Simulation summary

## (2×1)-reconstructed Si0.5Ge0.5(100) with each dimer atom capped by one Cl, SiH2Cl2 adsorbed, 1.22 nm² cell
r²SCAN+rVV10 results
remark: one random arrangement of the alloy
d_min(Si_molecule–Cl_surface): 3.67 Å